Task: estimate the r²SCAN result for CsMnIrH6 (cesium manganese iridium hydride) (P312, #149).
Answer: atomic volume 14 Å³ per atom

Q: What does r²SCAN give for CuIn2Ge2N5 (Cmc21)?
A: The calculated smallest valence-to-conduction band separation at the same k-point is 0.75 eV.

Q: What does G0W0@r²SCAN, before the exciton give for Rb4NaGeO3(NH)(NH2) (P-1)?
A: The calculated QP gap Eg (G₀W₀, no e–h interaction) is 3.97 eV.

Task: estimate the r²SCAN result for the (11-20) surface of Ti2Sn (P63/mmc).
Answer: γ_surf 1.5 J m⁻²

Task: estimate the r²SCAN+rVV10 result for NbAsS5 (R3m, #160).
Answer: mass per unit volume 3.81 g/cm³, energy relative to competing phases 269 meV/atom, cohesive energy of the solid 3.95 eV atom⁻¹ and density of states at the Fermi energy 0.64 per eV per atom

Q: What does r²SCAN give for Ni4Pd11ZnSe2 (nickel palladium zinc selenide) (P4/mmm, #123) (remark: the magnetic order is undecided)?
A: The magnetic moment per atom is 0.3 μB/atom.

Q: What does r²SCAN give for PaBN (Cmcm, #63)?
A: The mass per unit volume is 11.70 g/cm³, the cohesive energy of the solid is 7.13 eV atom⁻¹ and the density of states at the Fermi energy is 0.66 per eV per atom.

Q: What does r²SCAN+rVV10 give for C19N (P-1)?
A: The magnetic moment per atom is 0.0 μB/atom.

Task: estimate the r²SCAN+rVV10 result for VAu5BeSb3 (Cm).
Answer: mass per unit volume 11.87 g/cm³, energy relative to competing phases 49 meV/atom and density of states at the Fermi energy 0.32 per eV per atom

Q: What does r²SCAN give for the Mg-W-Fe compound Mg2WFe (Cmcm, #63)?
A: The calculated band-gap energy is 0.0 eV.

Q: What does r²SCAN+rVV10 give for InSbO3 (C2/c)?
A: The formation energy from the elements is -1.6 eV atom⁻¹.

Task: estimate the r²SCAN+U result for rhombohedral ferric fluoride.
Answer: formation energy from the elements -2.6 eV atom⁻¹
Experiment gives FeF3 (R-3c) a formation enthalpy of -1042 kJ/mol, or -2.7 eV/atom (trigonal).